rev-vdW-DF2 run on Si2H6* → SiH3SiH2* + H* on the Si-terminated tetragonal MoSi2(112) surface with 1.8 C6H6/nm² preadsorbed, 1.65 nm² cell (remark: DFT didn't follow the whole path) finished: dTS(Si-H), breaking bond = 1.59 Å, magnitude of the TS imaginary frequency with the slab atoms held fixed = 185 cm⁻¹, Bader charge on the adsorbate in the transition state (net) = -0.23 e, ZPE(TS) − ZPE(reactant state) = -0.08 eV
spin-polarized r²SCAN+rVV10 on geometries relaxed without spin run on a shorted capacitor of polar (Pca21) Hf0.5Zr0.5O2 (001) between RuAl(110) electrodes, 8 cation planes thick, ordered alloy, CsCl-type RuAl strained to fit the film, abrupt single-domain model, polarization counted from cubic fluorite, with 1/2 O added for each outermost cation at its top interface, at the top electrode (remark: the same calculation in r2SCAN+rVV10 missed its lab check; includes any change in the interface's bonding) finished: n-type SBH difference between polarization states (away from minus toward the electrode) = 0.02 eV
HSE06 ΔSCF on r²SCAN+rVV10 geometries run on F-terminated monoclinic HfO2(001) (7.6 bridging F/nm²), Cl atom (bonded to B, and to Hf of the surface) of intact adsorbed BCl3, coverage 0.95 per nm² (remark: its lab check passed, but had no case like this; one of several forms of this termination; the surface is metastable, as it has a lower form; partly dissociated, with a bond stretched by over 18%) finished: EB(Cl 2p3/2) (adsorbate-free surface E_vac = 0, calibrated to one experimental line) = 204.43 eV
r²SCAN on HSE06 geometries run on wurtzite AlN, complex of an Al monovacancy and substitutional S on the N site (VAl–SN), charge 0, spin 1, about Cs symmetry, nucleus: S with 3 Al at 2.25 Å, part of the defect, 2.98 Å from the atom with the most spin finished: ³³S nuclear quadrupole coupling constant = 3.06 MHz, local spin population from Voronoi analysis = 0.091 electrons
rev-vdW-DF2 run on SiHN(CH2CH(CH3)(O))(CH3)2 on Ni(111) finished: net QTAIM charge on the adsorbate = 0.16 e, ΔΦ upon adsorption (1 adsorbate per 0.85 nm²) = -2.33 eV, highest adsorbate normal-mode frequency (harmonic approximation) = 3055 cm⁻¹
PW6B95-D3(BJ)//ωB97X-D3(BJ) run on gas-phase oxidative addition MoHCp(CO)2 + H2 → MoH3Cp(CO)2 (remark: the same calculation in ωB97M-V missed its lab check on transition metals' reaction enthalpies) finished: enthalpy change from reactants to products at 298 K = -99.3 kJ/mol
B3LYP-D4/C-PCM run on intermediate of HF/H3O⁺-mediated Sc-O bond scission in ScCl2(H2O)-OSc(OH)2(H2O), a cluster model of Sc2O3, in aqueous solution, 3 further explicit waters, etchant at 1 mol/L, its parts already together, a path on which the metal first binds the new group; at this point: with the bond whole and a new group other than water on the metal finished: distance between the central Sc and the leaving O = 2.119 Å, new-bond length d(Sc–F) = 1.956 Å, entering group–reaction centre–leaving group bond angle = 96 deg
G0W0@ωB97X-D3(BJ)//ωB97X-D3(BJ) run on gaseous HfBr(NMe2)2, name: bromobis(dimethylamido)hafnium (remark: not checked against measurements) finished: vertical ionization energy from occupied level 13 (counted from the HOMO, degenerate levels as one) = 15.6 eV, vertical ionization energy from occupied level 14 (counted from the HOMO, degenerate levels as one) = 15.7 eV, vertical ionization energy from occupied level 15 (counted from the HOMO, degenerate levels as one) = 16.2 eV, vertical ionization energy from occupied level 16 (counted from the HOMO, degenerate levels as one) = 20.1 eV, vertical ionization energy from occupied level 17 (counted from the HOMO, degenerate levels as one) = 22.8 eV, vertical ionization energy from occupied level 18 (counted from the HOMO, degenerate levels as one) = 23.1 eV
PBEsol (partly with r²SCAN force constants) + T-matrix run on GaInZnO4 (No. 160), substitutional B on the In site (BIn), ordered model, neutral, B relaxed off the site, like an interstitial beside a vacancy (remark: not checked against measurements; the real, disordered material conducts heat much less well) finished: minimum resonant phonon-scattering frequency, sharp or broad, from the phase shifts δ(ω) = 2.3 THz
rev-vdW-DF2 run on bare Mo(110) surface, band of the in-plane vibration of H bonded to three Mo (mixed with the up-and-down vibration of H bonded to three Mo; the lower in wavenumber of 2 such; one mode per cell) at the reacting site before the step Et* + H* → C2H6 (earlier: C2H6 dissociates at a bond to H), 1.1 nm² cell (remark: such values missed their lab check in r2SCAN+rVV10) finished: harmonic frequency = 793 cm⁻¹
PBE0-D3(BJ) on r²SCAN+rVV10 geometries run on amorphous Si-O-C network in which 9% of the atoms are C and none are H (model stoichiometry Si42C10O64), reaction Si-C + H2S → Si-SH + H-C of one molecule with one Si-C bond, at one 1.97 Å bond picked for a low product, with the attacked Si bonded to 3 O and 1 C, and the leaving C to 4 Si at angles of 100°, 110° and 111° to the bond (remark: the glass is a bond-switching model; the highest of 2 saddles) finished: calculated E_LUMO − E_HOMO at Γ for the TS cell = 6.48 eV
r2SCAN run on monoclinic ZrO2 (No. 14), substitutional Ir on the Zr site (IrZr), net spin 1 μB at charge -2 and 0 μB at charge -3 (remark: one charge is never the lowest (negative U); the host also self-traps holes; such values missed their lab check) finished: emission FWHM at 0 K for hole capture in charge state -3 = 0.48 eV
r²SCAN+rVV10 run on single Rh adatom on α-cristobalite SiO2(101) with 4.9 NH2 per nm², unreacted with the surface (remark: this method missed its lab check; the surface is metastable, as it has a lower form) finished: −E_ads, relative to the free atom (positive for stable adsorption) = 2.23 eV
ωB97X-D3(BJ) run on gaseous BCl2(hmds)⁻, doublet, anion of: (bis(trimethylsilyl)amino)dichloroborane (remark: the ion is at best metastable) finished: length of the shortest bond between central B and ligand Cl = 1.868 Å, longest centre–ligand distance r_max(B–Cl) = 1.883 Å, interatomic distance d(B-N) = 1.495 Å, chlorine–boron–chlorine angle = 111 deg, smallest angle between B–Cl and B–N bonds at the same B atom = 115 deg, ∠(Cl–B–N)_max = 116 deg
HSE06 run on extra O atom at an interstitial site near the amorphous Al2O3/amorphous SiO2 interface, 0.1 Å into the amorphous SiO2 from interface 2, bonded to 1 Al + 1 O at charge +1, bonded to 3 Al at charge -2 (remark: one site in one model; this method missed its lab check) finished: 17O isotropic hyperfine interaction at the main spin-bearing atom, charge state +1 = -55.6 MHz
HSE06 run on a Ga dangling bond (backed by three N) with added NH2 near the interface of Si3N4 on the polar faces of GaN, 0.6 Å into the GaN from interface 1, the Ga face, (0001), of GaN against Si3N4 (remark: one site in one model; shallow levels aren't counted; a lower structure may be missing; its depth differs with its charge) finished: defect charge q stable over the whole GaN bandgap = 0.00 e
r²SCAN molecular dynamics run on BN, struck B lattice atom, hexagonal BN structure, bonded to 3 N, 192-atom cell at 0 K, at r2SCAN+rVV10's lattice, kicked about 3° off [10-10], 59° from pointing at a bonded neighbour, on a line that passes 0.1 Å from the N atom 2.9 Å ahead, one trajectory after a recoil of 67.5 eV finished: time of maximum potential energy = 21.6 fs, recoil atom displacement at peak potential energy = 2.00 Å, d_min(B–B) reached in the cell = 1.32 Å, minimum B–N distance reached in the cell = 0.80 Å, d_min(N–N) reached in the cell = 1.42 Å
r²SCAN on r²SCAN+rVV10 geometries run on fluorinated wurtzite ZnO(10-10), with 11.9 F per nm², reacted BCl3 (split into BCl2 (on O) and Cl (on Zn)), coverage 0.75 per nm² (remark: the surface is metastable, as it has a lower form; other products may be lower) finished: adsorbate-induced vacuum level shift relative to the adsorbate-free surface = -0.19 eV
HSE06 run on wurtzite GaN (P63mc), In on Ga's site next to Li on Ga's site, charge -1, spin 1/2, about Cs symmetry, nucleus: Ga with 4 N at 1.93 to 1.96 Å, 1.94 Å from the atom with the most spin, mean of 2 alike (remark: the isotropic part lacks core polarization) finished: isotropic hyperfine parameter a(⁶⁹Ga) = -92.8 MHz, anisotropic part (A∥ − a_iso)/2 of the ⁶⁹Ga hyperfine interaction = -0.57 MHz
DD-r²SCAN run on MgO (Fm-3m), Ga on Mg's site next to a vacancy of Mg, in its lowest form at each charge (remark: the supercell may bias an open shell's anisotropy; not checked against measurements) finished: lowest of the three principal elastic dipole components, charge +1, Fermi level pinned to the VBM (positive = lattice dilation) = -0.7 eV, intermediate principal component of the defect elastic dipole in charge state +1, Fermi energy at the valence-band maximum, positive for a defect that expands the host = 1.6 eV, highest principal component of the elastic dipole tensor, P_max (charge state +1, Fermi level at the valence band maximum, positive for expansion of the host) = 2.8 eV
LAK on r²SCAN geometries run on amorphous InZnO_x (In/Zn = 5/1), Zn atom (bonded to 5 O; 3.71 Å from the defect) at an O vacancy holding one H (charge -1; as H on metal; the missing O was bonded to 4 In; nearest metals In at 1.9 Å, In at 2.0 Å, In at 2.3 Å, In at 2.9 Å and Zn at 3.7 Å) (remark: such values missed their lab check; a learned potential made the glass; it may ionize in a larger cell; metals trap two of the electrons, and in HSE06 such forms are almost never as stable as charge +1; the sign means little, as η is near 1) finished: C_Q (e²qQ/h) of ⁶⁷Zn = 17.5 MHz
r²SCAN+rVV10//rev-vdW-DF2 run on the reaction SiH2I2* → SiH2I* + I* on Ni/Si-terminated NiSi(111) precovered with 8.6 CO per nm², 1.16 nm² cell (remark: the same calculation in rev-vdW-DF2 missed its lab check on clean surfaces' barriers; the surface itself rearranges; it may split as it lands; the layer rearranges into a higher form than its reference, and a lower one may exist) finished: activation barrier relative to the adsorbed reactant = 2.48 eV
r²SCAN + T-matrix and Boltzmann transport run on rutile SnO2 (P42/mnm), Be on Sn's site, charge -2, Be relaxed off the site, no free-carrier scattering, 1e20 defects/cm³ (remark: this method missed its lab check on dopants that give free carriers) finished: average mass-only phonon-defect scattering rate at 1.5 THz = 0.59 ns⁻¹, average mass-only phonon-defect scattering rate at 2 THz = 1.8 ns⁻¹, average mass-only phonon-defect scattering rate at 3 THz = 9.3 ns⁻¹, average mass-only phonon-defect scattering rate at 4 THz = 30 ns⁻¹, average mass-only phonon-defect scattering rate at 6 THz = 64 ns⁻¹, average mass-only phonon-defect scattering rate at 8 THz = 38 ns⁻¹
harmonic transition-state theory on rev-vdW-DF2 run on reaction Co(iPr-amd)2* → Co(CH3CH(CH2)NC(CH3)NCH(CH3)CH3)(iPr-amd)* + H* on Co/Si-terminated CoSi(100) precovered with 5.1 Cl per nm², 1.56 nm² cell, iPr-amd: N,N'-diisopropylacetamidinate (remark: this method missed its lab check on clean surfaces' barriers; includes a transfer of charge that depends on the cell, and is probably overstated; the surface itself rearranges; the layer rearranges into a higher form than its reference, and a lower one may exist; may be too fast, as any rise to the separated fragments isn't counted) finished: log10(kf/s⁻¹) at 200 °C = -5.8, log10(kf/s⁻¹) at 300 °C = -3.5, log10(kf/s⁻¹) at 400 °C = -1.9